Calculated properties

Within r2SCAN, Pd5Al (space group P-62m) is found to have a formation enthalpy of -0.42 eV atom⁻¹.
ZrTiIn2 (space group P4/mmm) was studied in r2SCAN, where its formation enthalpy equals -0.36 eV atom⁻¹.
Cs2LiCu2Br6 (space group C2/m) was studied in r²SCAN+U+rVV10, where its formation enthalpy equals -1.28 eV atom⁻¹.
CsMgPO4 (space group Pnma) was studied in r2SCAN, where its formation enthalpy equals -2.73 eV atom⁻¹.
L21 Pd2MnAl was studied in r2SCAN, where its formation enthalpy equals -0.72 eV atom⁻¹.
Within r²SCAN+rVV10, C2H3AgN3O4Re (space group P-1) is found to have a formation enthalpy of -0.63 eV atom⁻¹.
SrAu8Bi3 (space group P3m1) was studied in r2SCAN, where its formation enthalpy equals -0.20 eV atom⁻¹.
ScTaPt2Sn2 (space group Pmn21) was studied in r2SCAN, where its formation enthalpy equals -0.91 eV atom⁻¹.
FeInGaF6 (space group C2) was studied in r²SCAN+U, where its formation enthalpy equals -2.52 eV atom⁻¹.
Within r2SCAN, Sr11Au4In9 (space group Cmmm) is found to have a formation enthalpy of -0.63 eV atom⁻¹.
Within r2SCAN, LiBa5Nb4O15 (space group R-3m) is found to have a formation enthalpy of -3.14 eV atom⁻¹.
Ir3S8 (space group R-3) was studied in r2SCAN, where its formation enthalpy equals -0.44 eV atom⁻¹.
Within r²SCAN+rVV10, C10H4Cl4N2O2 (space group C2/c) is found to have a formation enthalpy of -0.19 eV atom⁻¹.
Within r²SCAN+rVV10, RbPdPbBi (space group R3m) is found to have a formation enthalpy of -0.34 eV atom⁻¹.
Within r²SCAN+rVV10, BaSrNi (space group C2/m) is found to have a formation enthalpy of 0.02 eV atom⁻¹.
Within r2SCAN, La5Co2Ag (space group I4/mcm) is found to have a formation enthalpy of -0.06 eV atom⁻¹.